Simulation summary

We ran DD-PBE0 on a-InGaZnO4 (cooled at 270 K/ps) with interstitial O (at a site where it rests at charge 0 as a peroxide ion, with O bonded to Ga at 1.90 Å, Ga at 2.04 Å, and O bonded to In at 2.31 Å, Zn at 2.31 Å, In at 2.63 Å) (remark: a learned potential made the glass; not checked against measurements, and a related check on crystals missed; a single hole may be bound too weakly; one site in one model) and found that its (0/-1) CTL below the CBM is 0.71 eV, its (-1/-2) CTL below the CBM is 1.99 eV, its (0/-1) CTL above the VBM is 2.72 eV and its (-1/-2) CTL above the VBM is 1.43 eV.